| Formula | Symmetry | Functional | Total magnetic moment per atom [μ_B/atom] |
|---|---|---|---|
| InGa6TcSi8O28 | P1 | r2SCAN | 0.09 |
| O₂₅Si₆Sr₄Y₆ | P6̄, No. 174 | r2SCAN | 0.00 |
| BiMg₂RbTe | Pnma, No. 62 | r2SCAN+rVV10 | 0.00 |
| Cs4ZrTiAs4 | I-4 | r2SCAN | 0.00 |
| Rh2(TeO3)3 | P63/m | r2SCAN | 0.00 |
| BaHfKNbO₆ | F4̄3m, No. 216 | r2SCAN | 0.00 |
| GeLi₂PbS₃ | R3m, No. 160 | r2SCAN | 0.00 |
| HfIn₃Mn₃O₁₂Sb | R3, No. 146 | r2SCAN+U | 0.00 |